compound; space group; case; method; remark; result
Mg3Cd3Se4Te2; P3m1; -; EV93; doubtful; "average high-frequency dielectric constant 5.523; orientationally averaged refractive index in the long-wavelength limit 2.350"
SnGeSe2; Pm; +1.5% uniaxial strain along [010], other dimensions held; rev-vdW-DF2; doubtful; me* 0.25 m_e
Pd3Cu3Ga2; Pmmm; -; r²SCAN; -; "lattice parameter a 3.832 Å; b-axis lattice constant 3.911 Å; c-axis length 7.154 Å; D_calc 10.06 g/cm3; mean nearest-neighbor separation 2.611 Å"
NiCo2Fe5; I4/mmm; +2% (001) biaxial strain; r²SCAN; -; cell volume per atom 12 Å3/atom
Cu3Co2Zr3; P-62m; uniaxial strain ∥ [0001]: -1.5%; GGA-PBEsol; -; cell volume per atom 15 Å3/atom
NiIr2Si2; P-3m1; -; GGA-PBEsol; -; lowest ω_opt(Γ) (< 0 if imaginary) 114.9 1/cm
GeBi2Sb2Te7; P-3m1; -; rVV10; -; incompressibility 36 GPa
Ag2HgSnSTe3; Cm; +1.6% biaxial strain in the (010) plane; evGW@r2SCAN; -; calculated direct band gap 0.286 eV